First-principles data

| compound | space group | method | average volume per atom [Å³/atom] |
|---|---|---|---|
| BaInAu2Zn | I-4m2 | r2SCAN-L | 25.2 |